Calculated properties

Calculations on AuInS (P2<sub>1</sub>/c) with r2SCAN meta-GGA yield an electron effective mass m<sub>e</sub>* along the b direction of 0.29 m0, an effective mass m<sub>n</sub>* for electrons 20° away from the a axis of 0.36 m0 and an electron effective mass in a direction tilted 20 degrees from the perpendicular to the ab plane of 0.58 m0.

Calculations on H5MnRb3 (I4/mcm) with r2SCAN meta-GGA yield an electron mass m* in the basal (ab) plane of 4.6 m0 and an electron effective mass along the c axis of 3.7 m0.

Calculations on Hf(SeO<sub>3</sub>)<sub>2</sub> (P2<sub>1</sub>/c) with r2SCAN meta-GGA yield an electron effective mass m<sub>e</sub>* along the b direction of 0.78 m0, an electron effective mass perpendicular to the bc plane of 0.89 m0 and an electron effective mass along the c axis of 2.5 m0.

Calculations on K<sub>3</sub>NbO(HF<sub>2</sub>)F<sub>5</sub> (C2/c) with r2SCAN meta-GGA yield an effective electron mass at 5° to the [10−1] direction of 41 m0.

With r²SCAN+rVV10, we obtain for C<sub>30</sub>H<sub>28</sub>N<sub>6</sub>NiO<sub>4</sub>S<sub>2</sub> (P-1) an effective mass m<sub>n</sub>* for electrons 5° away from the a axis of 2.3 m0 and an electron effective mass m* along a direction tilted 13° from the reciprocal axis b* of 17 m0.

Calculations on Hg3HfS2Cl6 (P21/c) with r²SCAN+rVV10 yield an effective electron mass at 8° to the [10−1] direction of 0.73 m0, an electron effective mass m<sub>e</sub>* along the b direction of 0.81 m0 and an effective electron mass at 29° to the [101] direction of 0.89 m0.

Calculations on Sc(SeH)Se (Pmn2<sub>1</sub>) with r²SCAN+rVV10 yield an electron effective mass along the c axis of 0.53 m0, an effective mass of electrons along the crystallographic a axis of 1.3 m0 and an electron effective mass m<sub>e</sub>* along the b direction of 6.3 m0.

Calculations on K<sub>2</sub>CoAgH<sub>6</sub> (P-3m1) with r2SCAN meta-GGA yield an electron mass m* in the basal (ab) plane of 1.1 m0 and an electron effective mass along the c axis of 0.55 m0.

Calculations on CsIrTeO<sub>6</sub> (Imma) with r2SCAN meta-GGA yield an effective mass of electrons along the crystallographic a axis of 0.54 m0, an electron effective mass along the c axis of 1.3 m0 and an electron effective mass m<sub>e</sub>* along the b direction of 3.1 m0.

With r2SCAN meta-GGA, we obtain for KNaLaNbO<sub>5</sub> (P4/nmm) an electron mass m* in the basal (ab) plane of 0.87 m0 and an electron effective mass along the c axis of 1.3 m0.

With r²SCAN+U, we obtain for V<sub>3</sub>O<sub>5</sub>F<sub>3</sub> (Cc) an electron effective mass in a direction tilted 7 degrees from the c axis of 1.7 m0, an electron effective mass m<sub>e</sub>* along the b direction of 4.8 m0 and an effective electron mass at 7° to the a* axis of 6.5 m0.

Calculations on CsPbErBr<sub>6</sub> (P312) with r²SCAN+rVV10 yield an electron mass m* in the basal (ab) plane of 1.4 m0 and an electron effective mass along the c axis of 2.0 m0.

Calculations on SiI<sub>3</sub> (R-3) with r²SCAN+rVV10 yield an electron mass m* in the basal (ab) plane of 0.73 m0.

With r²SCAN+U, we obtain for Magnéli phase V<sub>3</sub>O<sub>5</sub> (P2/c) an effective electron mass at 2° to the a* axis of 4.9 m0, an electron effective mass in a direction tilted 2 degrees from the c axis of 18 m0 and an electron effective mass m<sub>e</sub>* along the b direction of 25 m0.

Calculations on Ba5Ge2Br2 (Cmce) with r²SCAN+rVV10 yield an electron effective mass along the c axis of 0.21 m0, an electron effective mass m<sub>e</sub>* along the b direction of 0.22 m0 and an effective mass of electrons along the crystallographic a axis of 0.37 m0.

Calculations on Ca2CuO3 (Immm) with r2SCAN meta-GGA yield an electron effective mass m<sub>e</sub>* along the b direction of 0.78 m0, an electron effective mass along the c axis of 2.4 m0 and an effective mass of electrons along the crystallographic a axis of 22 m0.